Computed values

We ran HSEsol on InSbS4 (space group P-1) (constrained to the InSbSe4 lattice) and found that its calculated VBM–CBM gap is 0.00 eV.
We ran HSE06 on W2Ir3Ru3 (space group P-3m1) and found that its calculated VBM–CBM gap is 0.00 eV.
We ran PBEsol+D3(BJ) on Cd3PbTe4 (space group P-43m) and found that its formation energy per atom is -0.16 eV/atom.
When Mg2Ni3Si (space group R-3m) (-2% uniaxial strain along [0001]) is calculated with vdW-DF-C09, the near-Fermi-level density of states (DOS, window half-width ≈ 0.2 eV) is 0.366 states/eV per atom.
When ZrNbRu2Co2 (space group Imm2) is calculated with r2SCAN, the cell volume per atom is 14.4 Å^3/atom.
We ran PBEsol on In8P3Sb5 (space group Cm) (Cm order with 29% unlike pairs) and found that its ΔE relative to the Cm ordered structure (54% unlike pairs) is 8.349 meV per atom.
We ran optB88-vdW on RhIn3 (space group Pnma) (remark: doubtful: it includes the strain energy of another functional's geometry) and found that its formation energy per atom is -0.20 eV/atom.
We ran MACE-MPA-0 (machine-learned potential) on Zn2AlPN4 (space group I-4) and found that its lowest ω_opt(Γ) (< 0 if imaginary) is 153.0 cm⁻¹.